First-principles data

According to r2SCAN, Ta3N5 in Cmcm (+2.25% biaxial strain in the (010) plane, other dimensions held) has an E(ε) − E(0) of 23.08 meV per atom and an average in-plane normal stress (+ tensile, − compressive) of 12.24 GPa. According to r2SCAN, C40 chromium disilicide (-1.5% equibiaxial strain in (0001)) has an E(ε) − E(0) of 8.003 meV per atom and an average in-plane normal stress (+ tensile, − compressive) of -7.633 GPa. According to r2SCAN, CaMg2CdO4 in Cmmm (-3% biaxial strain in the (001) plane) has an E(ε) − E(0) of 19.78 meV per atom and an average in-plane normal stress (+ tensile, − compressive) of -9.377 GPa. At the r2SCAN level, ordered Ge0.3Si0.7 in Imm2 (uniaxial [010] strain of +1%, laterally clamped) shows an E(ε) − E(0) of 1.188 meV per atom and a σ_uniaxial (tensile > 0) of 1.809 GPa. At the r2SCAN+D4 level, Ga4Al3P3Sb4 in R3m (+6.75% shear strain between [0001] and [1-100]) shows an E(ε) − E(0) of 12.87 meV per atom and a shear stress σs of 2.501 GPa. According to r2SCAN, Na3HF2 in Immm (under uniaxial strain of -0.8% in the [001] direction) has an E(ε) − E(0) of 0.178 meV per atom and a σ_uniaxial (tensile > 0) of -0.570 GPa. At the PBEsol level, bismuth(III) sulfide in R-3c (under uniaxial strain of +0.8% in the [0001] direction) shows an E(ε) − E(0) of 0.143 meV per atom and a σ_uniaxial (tensile > 0) of 0.214 GPa. According to rVV10, calcium thioaluminate in R-3m (strained +3% in shear between [1-100] and [0001]) has an E(ε) − E(0) of 0.922 meV per atom and a shear stress σs of 0.447 GPa.